First-principles data

compound; symmetry; case; functional; density of states within about 0.4 eV of the Fermi level [states/eV per atom]
Ca2Pt3AgGe4; P-4m2; -; DFT (LDA); 0.456
Ru2CoNi3Al6; P3m1; neutral antisite aluminum on the nickel sublattice (site 1 of 3), 36-atom supercell; HISS; 0.243
CaAu7; Fm-3m; neutral antisite calcium on the gold sublattice (next to 12 Au), 32-atom supercell; hybrid DFT (HSE06); 0.281
Ag2InSnTe4; I-42m; aluminum-for-tin substitution, site fraction 1/4; DFT (r2SCAN); 0.207
Ba2InGa3Ge4; P-4m2; cadmium-for-indium substitution, site fraction 1/4; DFT (PBEsol); 0.340
GaGeSb; P-3m1; silicon-for-germanium substitution, site fraction 1/8; DFT (LDA); 0.107
WMoIrRh; Pmmm; gold-for-rhodium substitution, site fraction 1/8; DFT (r2SCAN); 0.520
NbWTe4; P-3m1; Ta substituting for W, 1 in 6; r2SCAN+rVV10; 0.543
HfTiZn2; Fm-3m; neutral Hf vacancy, 32-atom cell; WC; 0.797
Nb3CrAl2C2; P3m1; indium-for-aluminum substitution (15-fold site), site fraction 1/8; DFT (r2SCAN); 0.466
Mg2LaSi2; I4/mmm; neutral magnesium vacancy, 25-atom supercell; hybrid DFT (HSE06); 0.407
MoSi2; Pnma; As substituting for Si (10-fold site), 1 in 16; DFT (PBEsol); 0.134